Q: What does HISS give for an S vacancy with added N near the interface of amorphous HfO2 on monolayer WS2 (1.5 Å into the monolayer WS2 from interface 1) (remark: one site in one model; the same calculation in HSE06 missed its lab check)?
A: The transition level above valence band of monolayer WS2 (0/-1) is 0.61 eV.